LiFe2Ga3O8 (Pmna) | PBE+U | E_form -2.09 eV atom⁻¹
W3MoSe8 (P-6m2) | MACE-MPA-0 (machine-learned potential) (remark: doubtful: it includes the strain energy of another functional's geometry) | E_form -0.56 eV atom⁻¹
Ac3Ge (P63/mmc) | PBEsol | E_form -0.21 eV atom⁻¹
Ga8Te3Se3S2 (Pm) | PET-OMAD-S+D3(BJ) (machine-learned potential) | E_form -0.44 eV atom⁻¹